| Compound | Case | Functional | Remark | Result |
|---|---|---|---|---|
| clean (0001) facet of Ru | tricarbonyl(trimethylenemethane)ruthenium adsorbed on a full inhibitor layer of imidazole (bound by imidazole → C3H3N2* + ½ H2; 4.4 per nm²), less one molecule per cell,, at a gas pressure of 10 Pa, in a 1.57 nm² simulation cell | transition-state theory on r2SCAN+rVV10 | not checked against measurements; with estimated vibrations | log10 of the equilibrium fractional coverage by the intact molecule, ignoring reactions (250 °C) -6.6 |
| F-terminated amorphous SiO₂ (4.1 F nm⁻²) | MoOCl4 adsorbed, at a gas pressure of 10 Pa, in a 1.45 nm² simulation cell | transition-state theory on optB88-vdW//r2SCAN+rVV10 | not checked against measurements; one patch of a glass that a learned potential made; the slab has a lower form | log10 of the equilibrium fractional coverage by the intact molecule, ignoring reactions (250 °C) -5.6 |
| bare TiN(100) surface | MoCl5 adsorbed on a full inhibitor layer of 1,2-ethanedithiol (bound by ethanedithiol → C2H5S2* + ½ H2; 3.4 per nm²), less one molecule per cell,, at a gas pressure of 10 Pa, in a 1.78 nm² simulation cell | transition-state theory on r2SCAN+rVV10 | not checked against measurements; the reference layer relaxed to a lower form; with estimated vibrations | log10 of the equilibrium fractional coverage by the intact molecule, ignoring reactions (400 °C) 0.0 |
| amorphous HfO₂ with 6.7 OH/nm² | MoO2Cl2 adsorbed on a full inhibitor layer of 3-hexyne (bound by hexyne + H* → C6H11*; 2.5 per nm²), less one molecule per cell,, at a gas pressure of 10 Pa, in a 1.19 nm² simulation cell | transition-state theory on optB88-vdW//r2SCAN+rVV10 | not checked against measurements; one patch of a glass that a learned potential made; with estimated vibrations | log10 of the equilibrium fractional coverage by the intact molecule, ignoring reactions (400 °C) -6.4 |
| bare W(110) | WF6 adsorbed, 1.13 nm² cell, gas at 10 Pa | transition-state theory on optB88-vdW//r2SCAN+rVV10 | not checked against measurements; a lower, reacted state exists | log10 of the equilibrium fractional coverage by the intact molecule, ignoring reactions (250 °C) 0.0 |